Simulation summary

The removal of one surface atom as GaCl3(g) on initially bare GaAs(110), after adsorbing 8.9 Cl per nm² (1.35 nm² cell) was studied in r2SCAN+rVV10 (remark: not checked against measurements; a rebuilt layer, which a real surface needn't reach; an upper bound), where its lowest removal energy found among the sites, with any ligands supplied by the surface equals 0.75 eV.

single Cd atom on freestanding monolayer 1H-MoSe₂ with one Mo and three adjacent Se atoms removed from the upper face (at the transition state for passing through) was studied in r2SCAN+rVV10, where its deformation energy, E_def, of the 2D sheet equals 1.26 eV.

The band of the symmetric N-H stretch of weakly hydrogen-bonded NH2 bonded to Si (mixed with the symmetric N-H stretch of weakly hydrogen-bonded NH2 bonded to Hf and Si; one mode per cell) at the reacting site after the step N-H* + HfCl4 → N-HfCl3* + HCl on amorphous Si3N4 with 4.3 NH2 and 4.3 NH per nm² (1.2 nm² cell) was studied in r2SCAN+rVV10 (remark: not checked against measurements; one small patch, and a learned potential made the glass; the product may have lower forms), where its surface-normal component of the infrared intensity per cell equals 7.4 km/mol.

An O atom (of a hydroxyl; neighbours In at 2.17 Å (which has 5 O), In at 2.25 Å (6 O), In at 2.28 Å (6 O); H at 0.995 Å; 0.99 Å from the defect) at interstitial H (charge -1; as a hydroxyl; nearest metals In at 2.6 Å, In at 2.6 Å, In at 2.7 Å, Zn at 2.9 Å and In at 2.9 Å) in amorphous In-Zn mixed oxide with a molar In-to-Zn ratio of 5:1 was studied in r2SCAN ΔSCF (remark: a learned potential made the glass; it may ionize in a larger cell; metals trap two of the electrons, and in HSE06 such forms are almost never as stable as charge +1; includes a lasting rearrangement of the glass; without the cell's charged background, about 0.2 eV higher per unit of positive charge), where its O 1s core-level binding energy shift relative to the O average in the defect-free film equals 1.62 eV.

Within HSE06 + transition-state theory with r2SCAN prefactors, Cl_i in a-InGaZnO₄ (quench rate 270 K/ps) (mean over sites) (remark: a learned potential made the glass; not checked against measurements; a lower hop is often missed; one hop doesn't show how mobile it is) is found to have a log10 Γ for the lowest-barrier hop of Cl to another site, Γ in s⁻¹, q = -1, 100 °C of -0.4, a log10 Γ for the lowest-barrier hop of Cl to another site, Γ in s⁻¹, q = -1, 250 °C of 3.3 and a log10 Γ for the lowest-barrier hop of Cl to another site, Γ in s⁻¹, q = -1, 400 °C of 5.3.

Within r2SCAN with half a core hole, an O atom (neighbours Zn at 1.94 Å (which has 5 O), In at 2.09 Å (5 O), In at 2.19 Å (6 O), In at 2.19 Å (6 O)) in amorphous In-Zn mixed oxide with a molar In-to-Zn ratio of 1:1 (defect-free, quenched sample 3, 1 eV broadening, energy scale calibrated to ZnO's measured peak) (remark: not checked against measurements; a learned potential made the glass) is found to have an O K-edge absorption cross section at the 1st of 3 peaks of 0.97 Mb, an O K-edge XAS peak cross-section (peak 2 of 3) of 1.31 Mb and an oxygen K-edge X-ray absorption cross section at peak 3 of 3 of 0.33 Mb.

An O atom (of a hydroxyl; neighbours Ga at 1.87 Å (which has 4 O), Ga at 1.98 Å (5 O); H at 0.983 Å; 0.98 Å from the defect) at interstitial H (charge +1; as a hydroxyl; nearest metals Ga at 2.4 Å, Ga at 2.5 Å, Ga at 2.8 Å, Ga at 3.0 Å and Ga at 3.1 Å) in a-Ga₂O₃ was studied in r2SCAN with a full core hole (remark: such values missed their lab check; a learned potential made the glass; includes a lasting rearrangement of the glass), where its O K-edge XAS onset shift vs. the same atom in the defect-free structure equals 0.84 eV and its O K-edge XANES centroid shift (same atom, with defect minus without) equals 1.23 eV.

Within r2SCAN+rVV10, a rutile TiO₂ supercell of 16 formula units containing 1 titanium vacancy and 4 V substituting for Ti (lowest arrangement found, stress-free, space group C2) (remark: not checked against measurements) is found to have a fraction of O character at the top of the valence band of 0.95, a fraction of V character at the bottom of the conduction band of 0.56, a fraction of Ti character at the bottom of the conduction band of 0.32 and a fraction of O character at the bottom of the conduction band of 0.12.

the reaction Ir(C2H4)2(Cp)* + H* → Ir(C2H4)2* + CpH* on Ir(211) was studied in r2SCAN+rVV10//rev-vdW-DF2 (remark: this method puts whole depositions too far uphill; an adsorbate's ring lies on the surface, and has nearly left its metal), where its reaction energy with each species adsorbed separately equals -0.47 eV.

the gas-phase ligand exchange WHCl4 + SiH4 → WH2Cl3 + SiH3Cl was studied in transition-state theory with Eckart tunneling on r2SCAN-D4//ωB97X-D3(BJ) (ωB97X-V for some structures) (remark: not checked against measurements; strong spin-orbit coupling is left out), where its log₁₀ of the second-order rate constant (cm³ molecule⁻¹ s⁻¹) in the infinite-pressure limit at 100 °C equals -20.3, its log₁₀ of the second-order rate constant (cm³ molecule⁻¹ s⁻¹) in the infinite-pressure limit at 200 °C equals -18.9, its log₁₀ of the second-order rate constant (cm³ molecule⁻¹ s⁻¹) in the infinite-pressure limit at 300 °C equals -17.9 and its log₁₀ of the second-order rate constant (cm³ molecule⁻¹ s⁻¹) in the infinite-pressure limit at 400 °C equals -17.3.

Within HSE06 ΔSCF on r2SCAN geometries, an O atom (neighbours Zn at 1.94 Å (which has 3 O), Zn at 1.96 Å (4 O), Zn at 2.01 Å (4 O), Zn at 2.03 Å (4 O); 2.75 Å from the defect) at an O vacancy holding one H (charge -1; as H on metal; the missing O was bonded to 5 Zn; nearest metals Zn at 2.0 Å, Zn at 2.0 Å, Zn at 2.2 Å, Zn at 2.4 Å and Zn at 2.5 Å) in amorphous Ga-Zn mixed oxide with a molar Ga-to-Zn ratio of 1:5 (remark: not checked against measurements; a learned potential made the glass; it may ionize in a larger cell; metals trap two of the electrons, and in HSE06 such forms are almost never as stable as charge +1; without the cell's charged background, about 0.2 eV higher per unit of positive charge) is found to have an O 1s core-level binding energy shift relative to the O average in the defect-free film of -0.14 eV.

An O atom (bonded to 2 Ga and 2 Zn; 3.79 Å from the defect) at an O vacancy holding two H (charge +2; as one H on metal and a hydroxyl; the missing O was bonded to 3 Ga and 1 Zn; nearest metals Ga at 1.8 Å, Ga at 2.0 Å, Ga at 2.4 Å, Zn at 2.7 Å and Ga at 3.5 Å) in amorphous In-Ga-Zn oxide (In:Ga:Zn = 1:4:1) was studied in r2SCAN (remark: not checked against measurements; a learned potential made the glass; without the cell's charged background, about 0.2 eV higher per unit of positive charge; with the core hole its sign may differ), where its initial-state oxygen 1s core-electron binding energy minus its mean value in the film without defects equals 0.55 eV and its defect-induced initial-state shift in the O 1s binding energy of the same atom equals 0.03 eV.